{"formula": "amorphous Ga₂O₃ (a-Ga₂O₃)", "case": "O atom (bonded to 3 Ga; 3.97 Å from the defect) (the higher in shift of 2 such) at interstitial H (charge -1; as a hydroxyl; nearest metals Ga at 2.4 Å, Ga at 2.6 Å, Ga at 2.6 Å, Ga at 2.7 Å and Ga at 2.8 Å)", "xc": "DFT-r2SCAN", "remark": "not checked against measurements; a learned potential made the glass; metals trap two of the electrons; includes a lasting rearrangement of the glass; without the cell's charged background, about 0.2 eV higher per unit of positive charge; with the core hole its sign may differ", "initial-state oxygen 1s core-electron binding energy minus its mean value in the film without defects [eV]": 0.95, "initial-state chemical shift of the O 1s XPS binding energy from the same atom's defect-free value [eV]": 0.45}